compound & symmetry & system & theory & result \\
\hline
MoB4 & Immm & Cd substituting for B, 1 in 20 & DFT (PBEsol) & ΔE_sub 4.1 eV \\
scheelite-type PbWO4 & I41/a & (001) surface, 9.2 Å film & DFT (PBE) & average nearest-neighbour interatomic distance 1.929 Å; z_max − z_min of the slab's atomic positions 7.928 Å; minimum distance between any two atoms 1.767 Å \\